r²SCAN+rVV10 run on H-terminated Si(100)-(2×1) (one H per dimer atom), band of the antisymmetric Al-C stretch of CH3 bonded to Al (mixed with the rock of CH3 bonded to Al; one mode per cell) at the reacting site after the step Si-H* + AlMe3 → Si-AlMe2* + CH4, cell area 1.2 nm² (remark: the product may have lower forms) finished: average bond length for the stretching mode = 1.951 Å, bond-projected interatomic force constant in Cartesian coordinates = 12.2 eV/Å², relative contribution of the named vibration to the band = 68 %